DFT results

## amorphous Ge48S37Se15
r²SCAN+rVV10 results
remark: a learned potential made the glass; this method failed its lab check; its conductivities tend to be low
thermal conductivity (Allen-Feldman, 100 K): 0.193 W m⁻¹ K⁻¹
thermal conductivity (Allen-Feldman, 150 K): 0.214 W m⁻¹ K⁻¹
thermal conductivity (Allen-Feldman, 200 K): 0.223 W m⁻¹ K⁻¹
thermal conductivity (Allen-Feldman, 250 K): 0.228 W m⁻¹ K⁻¹
thermal conductivity (Allen-Feldman, 400 K): 0.234 W m⁻¹ K⁻¹
thermal conductivity (Allen-Feldman, 500 K): 0.236 W m⁻¹ K⁻¹

## amorphous Si60Mg40 oxynitride with 46% N
r²SCAN+rVV10 results
remark: a learned potential made the glass; this method failed its lab check; its conductivities tend to be low
thermal conductivity (Allen-Feldman, 600 K): 1.44 W m⁻¹ K⁻¹

## a-Ge50Te50
r²SCAN+rVV10 results
remark: a learned potential made the glass; this method failed its lab check; its conductivities tend to be low
thermal conductivity (Allen-Feldman, 600 K): 0.176 W m⁻¹ K⁻¹

## amorphous Zr50Bi28Ti22 oxide
r²SCAN+rVV10 results
remark: a learned potential made the glass; this method failed its lab check; its conductivities tend to be low
thermal conductivity (Allen-Feldman, 600 K): 0.932 W m⁻¹ K⁻¹

## a-Sb52Se21Te14S13
r²SCAN+rVV10 results
remark: a learned potential made the glass; this method failed its lab check; its conductivities tend to be low
thermal conductivity (Allen-Feldman, 100 K): 0.148 W m⁻¹ K⁻¹
thermal conductivity (Allen-Feldman, 150 K): 0.155 W m⁻¹ K⁻¹
thermal conductivity (Allen-Feldman, 200 K): 0.158 W m⁻¹ K⁻¹
thermal conductivity (Allen-Feldman, 250 K): 0.160 W m⁻¹ K⁻¹
thermal conductivity (Allen-Feldman, 400 K): 0.161 W m⁻¹ K⁻¹
thermal conductivity (Allen-Feldman, 500 K): 0.162 W m⁻¹ K⁻¹

## amorphous 49.5Nb2O5-33.9Ta2O5-16.5HfO2 (mol%)
r²SCAN+rVV10 results
remark: a learned potential made the glass; this method failed its lab check; its conductivities tend to be low
thermal conductivity (Allen-Feldman, 100 K): 0.362 W m⁻¹ K⁻¹
thermal conductivity (Allen-Feldman, 150 K): 0.490 W m⁻¹ K⁻¹
thermal conductivity (Allen-Feldman, 200 K): 0.581 W m⁻¹ K⁻¹
thermal conductivity (Allen-Feldman, 250 K): 0.649 W m⁻¹ K⁻¹
thermal conductivity (Allen-Feldman, 400 K): 0.763 W m⁻¹ K⁻¹
thermal conductivity (Allen-Feldman, 500 K): 0.801 W m⁻¹ K⁻¹

## amorphous 74.3Al2O3-9.5B2O3-6.7Li2O-9.5SiO2 (mol%)
r²SCAN+rVV10 results
remark: a learned potential made the glass; this method failed its lab check; its conductivities tend to be low
thermal conductivity (Allen-Feldman, 100 K): 0.524 W m⁻¹ K⁻¹
thermal conductivity (Allen-Feldman, 150 K): 0.816 W m⁻¹ K⁻¹
thermal conductivity (Allen-Feldman, 200 K): 1.04 W m⁻¹ K⁻¹
thermal conductivity (Allen-Feldman, 250 K): 1.20 W m⁻¹ K⁻¹
thermal conductivity (Allen-Feldman, 400 K): 1.48 W m⁻¹ K⁻¹
thermal conductivity (Allen-Feldman, 500 K): 1.57 W m⁻¹ K⁻¹

## amorphous In95Ge5 oxide
r²SCAN+rVV10 results
remark: a learned potential made the glass; this method failed its lab check; its conductivities tend to be low
thermal conductivity (Allen-Feldman, 100 K): 0.449 W m⁻¹ K⁻¹
thermal conductivity (Allen-Feldman, 150 K): 0.587 W m⁻¹ K⁻¹
thermal conductivity (Allen-Feldman, 200 K): 0.683 W m⁻¹ K⁻¹
thermal conductivity (Allen-Feldman, 250 K): 0.748 W m⁻¹ K⁻¹
thermal conductivity (Allen-Feldman, 400 K): 0.846 W m⁻¹ K⁻¹
thermal conductivity (Allen-Feldman, 500 K): 0.874 W m⁻¹ K⁻¹

## a-As39Ge18Te28Se15
r²SCAN+rVV10 results
remark: a learned potential made the glass; this method failed its lab check; its conductivities tend to be low
thermal conductivity (Allen-Feldman, 100 K): 0.128 W m⁻¹ K⁻¹
thermal conductivity (Allen-Feldman, 150 K): 0.135 W m⁻¹ K⁻¹
thermal conductivity (Allen-Feldman, 200 K): 0.138 W m⁻¹ K⁻¹
thermal conductivity (Allen-Feldman, 250 K): 0.139 W m⁻¹ K⁻¹
thermal conductivity (Allen-Feldman, 400 K): 0.141 W m⁻¹ K⁻¹
thermal conductivity (Allen-Feldman, 500 K): 0.141 W m⁻¹ K⁻¹

## amorphous 67.5TiO2-26.5Bi2O3-6Nb2O5 (mol%)
r²SCAN+rVV10 results
remark: a learned potential made the glass; this method failed its lab check; its conductivities tend to be low
thermal conductivity (Allen-Feldman, 600 K): 0.930 W m⁻¹ K⁻¹

## a-Ge37Sb19Se44
r²SCAN+rVV10 results
remark: a learned potential made the glass; this method failed its lab check; its conductivities tend to be low
thermal conductivity (Allen-Feldman, 600 K): 0.177 W m⁻¹ K⁻¹

## amorphous 57.5Al2O3-42.5MgO (mol%)
r²SCAN+rVV10 results
remark: a learned potential made the glass; this method failed its lab check; its conductivities tend to be low
thermal conductivity (Allen-Feldman, 100 K): 0.591 W m⁻¹ K⁻¹
thermal conductivity (Allen-Feldman, 150 K): 0.924 W m⁻¹ K⁻¹
thermal conductivity (Allen-Feldman, 200 K): 1.17 W m⁻¹ K⁻¹
thermal conductivity (Allen-Feldman, 250 K): 1.35 W m⁻¹ K⁻¹
thermal conductivity (Allen-Feldman, 400 K): 1.63 W m⁻¹ K⁻¹
thermal conductivity (Allen-Feldman, 500 K): 1.73 W m⁻¹ K⁻¹

## amorphous As21Sb16Se50Te13
r²SCAN+rVV10 results
remark: a learned potential made the glass; this method failed its lab check; its conductivities tend to be low
thermal conductivity (Allen-Feldman, 600 K): 0.149 W m⁻¹ K⁻¹

## a-C66B34 (ρ = 2.006 g/cm³)
r²SCAN+rVV10 results
remark: a learned potential made the glass; this method failed its lab check; its conductivities tend to be low
thermal conductivity (Allen-Feldman, 600 K): 2.35 W m⁻¹ K⁻¹

## amorphous 68.1In2O3-18.5SnO2-13.4ZnO (mol%)
r²SCAN+rVV10 results
remark: a learned potential made the glass; this method failed its lab check; its conductivities tend to be low
thermal conductivity (Allen-Feldman, 600 K): 0.885 W m⁻¹ K⁻¹

## amorphous Hf48Nb22La20Ba10 oxide
r²SCAN+rVV10 results
remark: a learned potential made the glass; this method failed its lab check; its conductivities tend to be low
thermal conductivity (Allen-Feldman, 600 K): 0.809 W m⁻¹ K⁻¹

## amorphous Si89Ca11 oxynitride with 52% N
r²SCAN+rVV10 results
remark: a learned potential made the glass; this method failed its lab check; its conductivities tend to be low
thermal conductivity (Allen-Feldman, 100 K): 0.445 W m⁻¹ K⁻¹
thermal conductivity (Allen-Feldman, 150 K): 0.681 W m⁻¹ K⁻¹
thermal conductivity (Allen-Feldman, 200 K): 0.856 W m⁻¹ K⁻¹
thermal conductivity (Allen-Feldman, 250 K): 0.986 W m⁻¹ K⁻¹
thermal conductivity (Allen-Feldman, 400 K): 1.22 W m⁻¹ K⁻¹
thermal conductivity (Allen-Feldman, 500 K): 1.30 W m⁻¹ K⁻¹

## a-N55Si45 (ρ = 3.076 g/cm³)
r²SCAN+rVV10 results
remark: a learned potential made the glass; this method failed its lab check; its conductivities tend to be low
thermal conductivity (Allen-Feldman, 100 K): 0.525 W m⁻¹ K⁻¹
thermal conductivity (Allen-Feldman, 150 K): 0.873 W m⁻¹ K⁻¹
thermal conductivity (Allen-Feldman, 200 K): 1.14 W m⁻¹ K⁻¹
thermal conductivity (Allen-Feldman, 250 K): 1.35 W m⁻¹ K⁻¹
thermal conductivity (Allen-Feldman, 400 K): 1.69 W m⁻¹ K⁻¹
thermal conductivity (Allen-Feldman, 500 K): 1.81 W m⁻¹ K⁻¹

## amorphous Si27Al21Te52 oxide
r²SCAN+rVV10 results
remark: a learned potential made the glass; this method failed its lab check; its conductivities tend to be low
thermal conductivity (Allen-Feldman, 600 K): 0.616 W m⁻¹ K⁻¹

## amorphous Ge30Se36Te34
r²SCAN+rVV10 results
remark: a learned potential made the glass; this method failed its lab check; its conductivities tend to be low
thermal conductivity (Allen-Feldman, 600 K): 0.132 W m⁻¹ K⁻¹

## a-Si0.78Al0.22O0.582N0.872
r²SCAN+rVV10 results
remark: a learned potential made the glass; this method failed its lab check; its conductivities tend to be low
thermal conductivity (Allen-Feldman, 600 K): 1.59 W m⁻¹ K⁻¹

## amorphous 26.6Al2O3-73.4TeO2 (mol%)
r²SCAN+rVV10 results
remark: a learned potential made the glass; this method failed its lab check; its conductivities tend to be low
thermal conductivity (Allen-Feldman, 600 K): 0.672 W m⁻¹ K⁻¹

## amorphous 77HfO2-13TiO2-10SiO2 (mol%)
r²SCAN+rVV10 results
remark: a learned potential made the glass; this method failed its lab check; its conductivities tend to be low
thermal conductivity (Allen-Feldman, 600 K): 0.942 W m⁻¹ K⁻¹

## a-Ge40Sb29Se31
r²SCAN+rVV10 results
remark: a learned potential made the glass; this method failed its lab check; its conductivities tend to be low
thermal conductivity (Allen-Feldman, 100 K): 0.167 W m⁻¹ K⁻¹
thermal conductivity (Allen-Feldman, 150 K): 0.177 W m⁻¹ K⁻¹
thermal conductivity (Allen-Feldman, 200 K): 0.181 W m⁻¹ K⁻¹
thermal conductivity (Allen-Feldman, 250 K): 0.183 W m⁻¹ K⁻¹
thermal conductivity (Allen-Feldman, 400 K): 0.185 W m⁻¹ K⁻¹
thermal conductivity (Allen-Feldman, 500 K): 0.186 W m⁻¹ K⁻¹

## a-Ge29Sb18S53
r²SCAN+rVV10 results
remark: a learned potential made the glass; this method failed its lab check; its conductivities tend to be low
thermal conductivity (Allen-Feldman, 100 K): 0.163 W m⁻¹ K⁻¹
thermal conductivity (Allen-Feldman, 150 K): 0.181 W m⁻¹ K⁻¹
thermal conductivity (Allen-Feldman, 200 K): 0.190 W m⁻¹ K⁻¹
thermal conductivity (Allen-Feldman, 250 K): 0.194 W m⁻¹ K⁻¹
thermal conductivity (Allen-Feldman, 400 K): 0.200 W m⁻¹ K⁻¹
thermal conductivity (Allen-Feldman, 500 K): 0.202 W m⁻¹ K⁻¹

## amorphous 85.1ZnO-14.9Ga2O3 (mol%)
r²SCAN+rVV10 results
remark: a learned potential made the glass; this method failed its lab check; its conductivities tend to be low
thermal conductivity (Allen-Feldman, 600 K): 0.866 W m⁻¹ K⁻¹

## amorphous 68.1In2O3-31.9MgO (mol%)
r²SCAN+rVV10 results
remark: a learned potential made the glass; this method failed its lab check; its conductivities tend to be low
thermal conductivity (Allen-Feldman, 100 K): 0.441 W m⁻¹ K⁻¹
thermal conductivity (Allen-Feldman, 150 K): 0.585 W m⁻¹ K⁻¹
thermal conductivity (Allen-Feldman, 200 K): 0.686 W m⁻¹ K⁻¹
thermal conductivity (Allen-Feldman, 250 K): 0.756 W m⁻¹ K⁻¹
thermal conductivity (Allen-Feldman, 400 K): 0.860 W m⁻¹ K⁻¹
thermal conductivity (Allen-Feldman, 500 K): 0.890 W m⁻¹ K⁻¹

## amorphous La53Ti33Si14 oxide
r²SCAN+rVV10 results
remark: a learned potential made the glass; this method failed its lab check; its conductivities tend to be low
thermal conductivity (Allen-Feldman, 100 K): 0.395 W m⁻¹ K⁻¹
thermal conductivity (Allen-Feldman, 150 K): 0.526 W m⁻¹ K⁻¹
thermal conductivity (Allen-Feldman, 200 K): 0.619 W m⁻¹ K⁻¹
thermal conductivity (Allen-Feldman, 250 K): 0.684 W m⁻¹ K⁻¹
thermal conductivity (Allen-Feldman, 400 K): 0.787 W m⁻¹ K⁻¹
thermal conductivity (Allen-Feldman, 500 K): 0.819 W m⁻¹ K⁻¹

## a-Si29Ag8S63
r²SCAN+rVV10 results
remark: a learned potential made the glass; this method failed its lab check; its conductivities tend to be low
thermal conductivity (Allen-Feldman, 100 K): 0.215 W m⁻¹ K⁻¹
thermal conductivity (Allen-Feldman, 150 K): 0.254 W m⁻¹ K⁻¹
thermal conductivity (Allen-Feldman, 200 K): 0.277 W m⁻¹ K⁻¹
thermal conductivity (Allen-Feldman, 250 K): 0.292 W m⁻¹ K⁻¹
thermal conductivity (Allen-Feldman, 400 K): 0.312 W m⁻¹ K⁻¹
thermal conductivity (Allen-Feldman, 500 K): 0.318 W m⁻¹ K⁻¹

## amorphous 38.8Al2O3-45HfO2-16.3Sc2O3 (mol%)
r²SCAN+rVV10 results
remark: a learned potential made the glass; this method failed its lab check; its conductivities tend to be low
thermal conductivity (Allen-Feldman, 100 K): 0.421 W m⁻¹ K⁻¹
thermal conductivity (Allen-Feldman, 150 K): 0.640 W m⁻¹ K⁻¹
thermal conductivity (Allen-Feldman, 200 K): 0.811 W m⁻¹ K⁻¹
thermal conductivity (Allen-Feldman, 250 K): 0.938 W m⁻¹ K⁻¹
thermal conductivity (Allen-Feldman, 400 K): 1.15 W m⁻¹ K⁻¹
thermal conductivity (Allen-Feldman, 500 K): 1.21 W m⁻¹ K⁻¹

## a-Hf0.92Al0.08O1.261N0.466
r²SCAN+rVV10 results
remark: a learned potential made the glass; this method failed its lab check; its conductivities tend to be low
thermal conductivity (Allen-Feldman, 100 K): 0.399 W m⁻¹ K⁻¹
thermal conductivity (Allen-Feldman, 150 K): 0.546 W m⁻¹ K⁻¹
thermal conductivity (Allen-Feldman, 200 K): 0.662 W m⁻¹ K⁻¹
thermal conductivity (Allen-Feldman, 250 K): 0.749 W m⁻¹ K⁻¹
thermal conductivity (Allen-Feldman, 400 K): 0.894 W m⁻¹ K⁻¹
thermal conductivity (Allen-Feldman, 500 K): 0.940 W m⁻¹ K⁻¹

## amorphous 86.9Ta2O5-13.1TiO2 (mol%)
r²SCAN+rVV10 results
remark: a learned potential made the glass; this method failed its lab check; its conductivities tend to be low
thermal conductivity (Allen-Feldman, 600 K): 0.796 W m⁻¹ K⁻¹